With RPBE//r2SCAN+rVV10, we obtain for the reaction O-H* + SiH(NMe2)3 → O-SiH(NMe2)2* + HNMe2 (first ligand exchange) on (-111) surface of monoclinic HfO2, hydroxylated with 2.3 terminal and 2.3 bridging OH per nm² (simulation box cross-sectional area: 1.31 nm2) (remark: not checked against measurements; other bonds change too) a reaction energy (from the separated reactants to the separated products) of 0.21 eV.

Calculations on the elementary step Ni(PF3)* → Ni* + PF3* on the Al-terminated Ni2Al3(10-11) slab with r2SCAN+rVV10//rev-vdW-DF2 (remark: this method puts whole depositions too far uphill; an adsorbate has partly split) yield a reaction energy (each species adsorbed separately) of 0.12 eV.

With RPBE//rev-vdW-DF2, we obtain for BH3* → BH2* + H* on acac-precovered Ru(10-15) (1.8 acac/nm²) (1.69 nm² cell, acac: acetylacetonate) (remark: not checked against measurements) a reaction energy (each species adsorbed separately) of -0.42 eV.

With r2SCAN+rVV10//rev-vdW-DF2, we obtain for the reaction W(CO)5* → W(CO)4* + CO* on W(110) (remark: this method puts whole depositions too far uphill; a ligand is bound by another atom than usual) a reaction energy (each species adsorbed separately) of -0.75 eV.

With optB88-vdW//rev-vdW-DF2, we obtain for conversion of the ring species cyclo[C(CH2)CHCHCHCH]* to cyclo[C(CH)CHCHCHCH]* with release of H* onto Rh(100) (remark: not checked against measurements) a reaction energy (each species adsorbed separately) of 0.39 eV.

With optB88-vdW//rev-vdW-DF2, we obtain for Hf(NH3)Cl4* dissociation into HfCl4* and NH3* on the Hf/N-terminated HfN(100) surface (remark: this method puts whole depositions too far uphill) a reaction energy (each species adsorbed separately) of 0.10 eV.

With r2SCAN+rVV10//rev-vdW-DF2, we obtain for the reaction CH3OH* → CH2OH* + H* on Mo(110) precovered with 6.2 I per nm² (1.12 nm² cell) (remark: not checked against measurements) a reaction energy (each species adsorbed separately) of 0.04 eV.

Calculations on the reaction CH2C(O)CHCC* → CHC(O)CHCC* + H* on Al/Ru-terminated RuAl(110) with optB88-vdW//rev-vdW-DF2 (remark: not checked against measurements) yield a reaction energy (each species adsorbed separately) of 0.20 eV.

Calculations on the reaction Pt(CH3)2(Cp)* → Pt(CH3)(Cp)* + CH3* on Pt(111) with r2SCAN+rVV10//rev-vdW-DF2 (remark: this method puts whole depositions too far uphill; an adsorbate's ring lies on the surface, and has nearly left its metal) yield a reaction energy (each species adsorbed separately) of -0.34 eV.

Calculations on the reaction H2O* + O* → 2 OH* on Ir(211) precovered with 9.1 O per nm² (1.09 nm² cell) with r2SCAN+rVV10//rev-vdW-DF2 (remark: not checked against measurements; the layer rearranges into a higher form than its reference, and a lower one may exist; the layer has a lower arrangement that the search missed; the search may have missed a lower arrangement of the layer) yield a reaction energy (each species adsorbed separately) of -0.01 eV.

With HSE06-D3(BJ)//r2SCAN+rVV10, we obtain for the reaction SnH2* → Sn* + H2(g) (elimination from an adsorbed fragment; the group's H leaves with one of its own H atoms) bridging the two atoms of one dimer (Ge and Ge) on otherwise H-covered Si(001)-2×1, with its top layer of Ge (simulation box cross-sectional area: 2.36 nm2) (remark: not checked against measurements) a reaction energy (to the separated products) of 0.19 eV.

With r2SCAN+rVV10//rev-vdW-DF2, we obtain for SiH4* → SiH3* + H*, Ni/Si-terminated NiSi(111), 0.6 iPr-dad nm⁻² precoverage (1.54 nm² cell, iPr-dad: 1,4-diisopropyl-1,4-diazabutadiene) (remark: not checked against measurements) a reaction energy (each species adsorbed separately) of -1.48 eV.

Calculations on the CO* → C* + O* step on the Si-terminated NiSi2(111) surface at an Si precoverage of 15.6 atoms per nm² (slab area 1.15 × 10⁻¹⁴ cm² per cell) with r2SCAN+rVV10//rev-vdW-DF2 (remark: not checked against measurements; the surface itself rearranges; an adsorbed state may be short-lived) yield a reaction energy (each species adsorbed separately) of -0.44 eV.

Calculations on the reaction Ti(CH3)Cl3* + Si* → Ti(CH3)Cl2* + SiCl* on Si/Ti-terminated C54-TiSi2(131) (axes a < b < c) with optB88-vdW//rev-vdW-DF2 (remark: this method puts whole depositions too far uphill) yield a reaction energy (each species adsorbed separately) of 0.11 eV.

Calculations on the etch step (*Ge)2GeF2 + Cl(g) → (*Ge)GeClF2 + *Ge• (Cl• breaking the Ge-Ge back bond; once the site has reacted with 1 F2) on Ge(100)-(2×1), with one F on each dimer atom (1.28 nm² cell) with HSE06-D3(BJ)//r2SCAN+rVV10 (remark: not checked against measurements; without the halogen atom's spin-orbit coupling) yield a reaction energy (from the separated reactants to the product, at the best site found) of -1.61 eV.

Calculations on the reaction Si-O + H2 → Si-H + H-O of one molecule with one Si-O bond in ZrSiO4 glass (for a representative 1.65 Å bond between the Si under attack (bound to 4 O) and the leaving-group O (bound to 1 Si and 2 Zr, at 98° and 139° to the bond)) with rev-vdW-DF2 on r2SCAN+rVV10 geometries (remark: the same calculation in r2SCAN+rVV10 missed its lab check on reaction energies; a learned potential made the glass; the search is unsure in glasses with a metal; the attacked bond doesn't fully break) yield a reaction energy (from the free gas and the empty glass, negative if favourable) of 1.72 eV.

With r2SCAN+rVV10, we obtain for the reaction In-O + HBr → In-Br + H-O of one molecule with one In-O bond in In2O3 glass (at one representative 2.24 Å In–O bond, attacked In coordinated by 6 O, leaving O by 4 In at 90°, 110° and 167° to that bond) (remark: this method missed its lab check on reaction energies; a learned potential made the glass; other bonds change too; the search is unsure in glasses with a metal; the molecule falls apart with no barrier; the energy may include a settling of the glass) a reaction energy (from the free gas and the empty glass, negative if favourable) of 1.54 eV.

Calculations on the reaction Si-O + HCl → Si-Cl + H-O of one molecule with one Si-O bond in normal-density SiO2 continuous random network generated by bond switching (lowest among the bonds of this kind examined) with PBE0-D3(BJ) on r2SCAN+rVV10 geometries (remark: the same calculation in r2SCAN+rVV10 missed its lab check on reaction energies; the glass is a bond-switching model) yield a reaction energy (from the free gas and the empty glass, negative if favourable) of -0.20 eV.

Calculations on the etch step *Al + *NH2 + HCl(g) → *Al-Cl + NH3(g) (HCl turning NH2 into NH3; once the site has reacted with 1 HCl) on (OH + H)/AlN(10-10) (1 OH per top Al site, 1 H per top N site) (simulation box with 0.93 nm² in-plane area) with HSE06-D3(BJ)//r2SCAN+rVV10 (remark: not checked against measurements; includes the relief of any strain from the step before; other bonds change too; the surface is metastable, as it has a lower form) yield a reaction energy (from the separated reactants to the separated products) of 0.01 eV and a reaction energy (from the separated reactants to the adsorbed products, before desorption) of -0.19 eV.

With optB88-vdW//rev-vdW-DF2, we obtain for the cleavage of SiH3CH3* into SiH2CH3* and H* on the (100) face of Co/Si-terminated CoSi predosed with 1.3 iPr-amd per square nanometre (1.56 nm² cell, iPr-amd: N,N'-diisopropylacetamidinate) (remark: not checked against measurements; it may split as it lands) a reaction energy (each species adsorbed separately) of -0.35 eV.

Calculations on CH3F* → CH3* + F*, Al/Cu-terminated θ-CuAl2(101) with optB88-vdW//rev-vdW-DF2 (remark: not checked against measurements) yield a reaction energy (each species adsorbed separately) of -2.24 eV.

With optB88-vdW//rev-vdW-DF2, we obtain for the reaction Si3H8* → SiH3SiHSiH3* + H* on Ni-terminated δ-Ni2Si(100) (axes b < a < c) precovered with 2.9 CH2CHCH2 per nm² (slab area 1.05 × 10⁻¹⁴ cm² per cell) (remark: not checked against measurements; the layer rearranges into a higher form than its reference, and a lower one may exist; an adsorbate has partly split; it may split as it lands; an adsorbed state may be short-lived) a reaction energy (each species adsorbed separately) of -0.08 eV.

With rev-vdW-DF2, we obtain for the reaction SiI3N(CH3)2* → SiI2N(CH3)2* + I* on Si-terminated Mo5Si3(110) (remark: not checked against measurements) a reaction energy (each species adsorbed separately) of -1.94 eV.

With RPBE//r2SCAN+rVV10, we obtain for the reaction SiH3* → SiH2* + H* (decomposition of an adsorbed fragment; the group's H moves to a surface Si atom that is three or more bonds from its site, and its Si atom bonds to a surface Si atom that is two bonds from its site) at the two atoms of one dimer (Si-SiH3 and Si-H) on otherwise clean Si(001)-2x1 strained in plane by −3.0% (slab model with a 2.22 nm² lateral cell) (remark: not checked against measurements; a state with two lone dangling bonds may have a lower, spin-polarized form) a reaction energy of -0.15 eV.

Calculations on the reaction CH3* → CH2* + H* on Si-terminated CoSi2(111) precovered with 5.4 CH3 per nm² (slab area 1.12 × 10⁻¹⁴ cm² per cell) with RPBE//rev-vdW-DF2 (remark: not checked against measurements; the surface itself rearranges; the layer rearranges into a lower form than its reference) yield a reaction energy (each species adsorbed separately) of 0.52 eV.

With r2SCAN+rVV10, we obtain for the reaction Si-Si + CH3OH → Si-OCH3 + H-Si of one molecule with one Si-Si bond in amorphous SiC:H with a hydrogen content of 42 at.% (simulation cell Si40C44H60) (avg. over 3 typical bond sites) (remark: this method missed its lab check on reaction energies; the glass is a bond-switching model; many such bonds gave no path) a reaction energy (from the free gas and the empty glass, negative if favourable) of 0.63 eV.

With HSE06-D3(BJ)//r2SCAN+rVV10, we obtain for the reaction O-H* + O-ZrBr3* → (O)2ZrBr2* + HBr (later ligand exchange; following O-H* + ZrBr4 → O-ZrBr3* + HBr; the grafted Zr is bonded to two O and one OH of the surface) on hydroxylated monoclinic ZrO2(-111), with 4.5 bridging OH per nm² (1.33 nm² cell) (remark: not checked against measurements; may be largely strain; the initial surface has a lower form) a reaction energy (to the separated products) of 1.99 eV and a reaction energy (to the adsorbed products, before desorption) of 1.35 eV.

With RPBE//rev-vdW-DF2, we obtain for the surface reaction Si3H8* → SiH3SiH2SiH2* + H* on silicon-terminated TaSi2(10-12) precovered with 7.9 CH3/nm² (slab area 1.53 × 10⁻¹⁴ cm² per cell) (remark: not checked against measurements; the surface itself rearranges; the layer rearranges into a lower form than its reference; an adsorbed state may be short-lived; it may split as it lands; the layer rearranges into a higher form than its reference, and a lower one may exist; the layer has a lower arrangement that the search missed) a reaction energy (each species adsorbed separately) of 0.43 eV.

With optB88-vdW//rev-vdW-DF2, we obtain for F transfer from adsorbed SiFI3 to the Mo/Si-terminated tetragonal MoSi2(110) surface to give SiI3* and F* (remark: not checked against measurements) a reaction energy (each species adsorbed separately) of 0.30 eV.

Calculations on the step in which adsorbed cyclo[C(CH2)CCHCHCH] gives up H to the Si-terminated ZrSi2(021) surface (axes c < a < b), leaving cyclo[C(CH)CCHCHCH]* with rev-vdW-DF2 (remark: not checked against measurements) yield a reaction energy (each species adsorbed separately) of -0.24 eV.

Calculations on the reaction Si-N + HBr → Si-Br + H-N of one molecule with one Si-N bond in H-containing amorphous SiOCN (11 at.% H, simulated as Si40O40N18C10H14) (at one Si–N bond (1.69 Å) chosen for its low-lying transition state, where the attacked Si has 2 O and 2 N neighbors and the leaving N has 1 H and 2 Si, at 117° and 135° to the bond) with rev-vdW-DF2 on r2SCAN+rVV10 geometries (remark: the same calculation in r2SCAN+rVV10 missed its lab check on reaction energies; the glass is a bond-switching model; the attacked bond doesn't fully break) yield a reaction energy (from the free gas and the empty glass, negative if favourable) of -0.35 eV.

Calculations on the reaction Ti(N(CH3)2)2Cl2* + H* → Ti(N(CH3)2)2Cl* + HCl* on Si/Ti-terminated Ti5Si3(0001) with optB88-vdW//rev-vdW-DF2 (remark: this method puts whole depositions too far uphill; the program warned about an electronic state) yield a reaction energy (each species adsorbed separately) of 2.39 eV.